DFT results

Al2GaN3 (Cmc2_1), mercury substituting for gallium, 1 of 4 replaced
functional: LAK
largest on-site spin moment: 0.246 μ_B

KMnS2 (C2/c)
functional: GGA-PBE
largest on-site spin moment: 1.692 μ_B